DFT results

The (010) face of O7 Sc2 Zr2 [C2/m, No. 12] (4.4 Å film) was studied in rSCAN, where its ionization potential equals 6.32 eV.

Within r2SCAN+rVV10, the (010) surface of Cs2Ge3Te5 [C2/m] (8.7 Å film) is found to have an ionization potential of 4.28 eV.

Within HSEsol, the (100) surface of Ba2CdBi2 [Cmc21] (10.0 Å film) is found to have an ionization potential of 3.81 eV.

Within HSE, the (11-20) face of As3 Cd4 Na1 [R-3m, No. 166] (8.9 Å film) is found to have an ionization potential of 4.70 eV.

The (101) face of MgIn<sub>2</sub>Se<sub>4</sub> (magnesium indium selenide) [I-42m, No. 121] (5.2 Å film) was studied in HSE12, where its ionization potential equals 7.04 eV.

The (11-20) face of Bi1 Fr1 Zn1 [P-6m2, No. 187] (4.7 Å film) was studied in r²SCAN, where its ionization potential equals 3.22 eV.

Within r2SCAN+D4, the (010) face of Cd1 Cs1 Li1 O2 [P-1, No. 2] (11.2 Å film) is found to have an ionization potential of 3.78 eV.

A (11-20) thin film of As2 Hf1 Mg1 (about 8 Å thick (on the ordered crystal's own axes), with P for the outermost As) was studied in TASK, where its ionization potential equals 4.18 eV.

Within DFT-LDA, the (100) surface of In2GaPSb2 [I-4m2] (10.9 Å film) is found to have an ionization potential of 4.72 eV.

The (001) face of Ag2 Ge1 S4 Sr1 [I222, No. 23] (11.4 Å film) was studied in HSE, where its ionization potential equals 5.62 eV.

Within optB86b-vdW, an atomically thin sheet of As1 S2 [C2, No. 5] (2 layers) (remark: doubtful: the cells may differ in a second way, such as a distortion that only some of them made, so their differences needn't come from the stated change) is found to have an ionization potential of 5.73 eV.

The (010) face of Ba2 O6 Sr1 W1 [C2/m, No. 12] (9.0 Å film) was studied in HSE, where its ionization potential equals 6.06 eV.

The (11-20) face of B1 Ga1 P2 [P3m1, No. 156] (8.7 Å film) was studied in GGA-PBEsol, where its ionization potential equals 5.20 eV.

Within r2SCAN+D3(BJ), the (010) face of Br1 Cs5 H4 [C2/m, No. 12] (9.1 Å film) is found to have an ionization potential of 3.34 eV.

An atomically thin sheet of H2 I1 La1 [R-3m, No. 166] (1 layer) was studied in r2SCAN+D3(BJ), where its ionization potential equals 6.34 eV.

Within HSE, the (010) face of As1 Rh1 S1 [Pca2<sub>1</sub>, No. 29] (11.5 Å film) is found to have an ionization potential of 5.32 eV.

The (001) surface of InAlTe3 [P21/c] (11.1 Å film) was studied in HSE03, where its ionization potential equals 5.58 eV.

Within r²SCAN, the (110) face of Be1 C1 N2 [I-42d, No. 122] (10.9 Å film) is found to have an ionization potential of 6.81 eV.

Within HISS, the (100) surface of Mg2SnSiAs4 [I-4] (6.0 Å film) is found to have an ionization potential of 5.52 eV.

Within GGA-PBEsol, the (100) face of Cd1 Sn2 Te3 [I4/mmm, No. 139] (8.8 Å film) is found to have an ionization potential of 4.38 eV.

Within TASK, an atomically thin sheet of Mo2 Se4 Te2 W1 [Cm, No. 8] (2 layers) (remark: doubtful) is found to have an ionization potential of 5.45 eV.

Within vdW-DF-cx, the (100) face of Ca1 Mg1 Sb2 [Pmmn, No. 59] (4.4 Å film) is found to have an ionization potential of 4.12 eV.

Within GGA-PBEsol, the (110) face of Cd2 Mn3 O8 [C2/m, No. 12] (15.1 Å film) (remark: not the ground state) is found to have an ionization potential of 5.31 eV.

The (100) face of Hf1 O6 Sc1 Ta1 [P4<sub>2</sub>nm, No. 102] (7.2 Å film) was studied in DFT-LDA, where its ionization potential equals 7.83 eV.

The (11-20) surface of Mg2CdZnTe4 [R3m] (6.7 Å film) was studied in optB88-vdW, where its ionization potential equals 5.59 eV.

Within HSE03, H at the O position (3-fold site) in a sheet of PdSeO<sub>3</sub> (palladium selenite) (1 in 18) (remark: doubtful) is found to have an ionization potential of 5.64 eV.

The (10-11) surface of Li2SrAg2P2 [R-3m] (7.4 Å film) was studied in GGA-PBEsol, where its ionization potential equals 3.38 eV.

The (100) face of F8 Mg1 Sr1 Zn2 [Cmmm, No. 65] (10.1 Å film) was studied in HISS, where its ionization potential equals 10.65 eV.

Within HSE, the (100) face of Cd1 Cs1 Li1 Te2 [I-4m2, No. 119] (6.9 Å film) is found to have an ionization potential of 4.77 eV.

Within mTASK, an atomically thin sheet of In1 S3 Si1 [C2/m, No. 12] (2 layers) is found to have an ionization potential of 6.46 eV.

Within GGA-PBEsol, the (11-20) face of Al5 As3 Sb2 [R3m, No. 160] (8.3 Å film) is found to have an ionization potential of 5.12 eV.

Within optPBE-vdW, the (11-20) face of Cu2 O4 Sc1 Y1 [P-3m1, No. 164] (8.4 Å film) is found to have an ionization potential of 4.19 eV.